First-principles data

With PBE+D3, we obtain for Al2GaPAs2 [P1] (remark: doubtful: it includes the strain energy of another functional's geometry) an energy of mixing from Ga3PAs2 and Al3PAs2 in the P3m1 structure of 2.374 meV/atom.